First-principles data

With r²SCAN, we obtain for ZrCrPt6 (space group P4/mmm) a mean atomic volume of 15.6 Å³ per atom.